First-principles data

ordered Cs0.25Rb0.75O (space group C2, No. 5) was studied in MACE-MPA-0 (machine-learned potential), where its transverse speed of sound in a polycrystal equals 1.524 km/s and its elastic Debye temperature equals 174.6 K. ordered GaP0.6As0.4 (space group R3m, No. 160) was studied in PBEsol, where its transverse speed of sound in a polycrystal equals 3.241 km/s and its elastic Debye temperature equals 387.3 K. Al2Co5 (space group R-3m, No. 166) was studied in PBEsol, where its transverse speed of sound in a polycrystal equals 2.983 km/s and its elastic Debye temperature equals 447.5 K. BaSrW2O8 (space group I-4) was studied in CHGNet 0.3.0 (machine-learned potential), where its transverse speed of sound in a polycrystal equals 1.674 km/s and its elastic Debye temperature equals 220.7 K. Ba2SrMgO (space group P4/mmm) was studied in PBEsol, where its transverse speed of sound in a polycrystal equals 1.982 km/s and its elastic Debye temperature equals 207.1 K. PtPdRhZr (space group Pmmm, No. 47) was studied in HSE06, where its transverse speed of sound in a polycrystal equals 2.801 km/s and its elastic Debye temperature equals 372.6 K. Mg4Mn4Sn2SiGe (space group Imm2) was studied in PET-OMat-S (machine-learned potential), where its transverse speed of sound in a polycrystal equals 2.597 km/s and its elastic Debye temperature equals 329.7 K. PtPdIr8 (space group P4/m, No. 83) was studied in PET-OMat-S (machine-learned potential), where its transverse speed of sound in a polycrystal equals 2.798 km/s and its elastic Debye temperature equals 378.8 K. Within PBEsol, Fe3As2 (space group P-3m1, No. 164) is found to have a transverse speed of sound in a polycrystal of 2.746 km/s and an elastic Debye temperature of 393.1 K. Ga2Cd2AgCuSe6 (space group P1, No. 1) was studied in PBEsol, where its transverse speed of sound in a polycrystal equals 1.844 km/s and its elastic Debye temperature equals 212.4 K. Within SevenNet-0 (machine-learned potential), Li2AgPSe2S2 (space group Fmm2) is found to have a transverse speed of sound in a polycrystal of 1.483 km/s and an elastic Debye temperature of 176.4 K. Within PET-MAD-S 1.6 (machine-learned potential), Al6SbAsTe4 (space group C2/m, No. 12) is found to have a transverse speed of sound in a polycrystal of 2.869 km/s and an elastic Debye temperature of 332.0 K.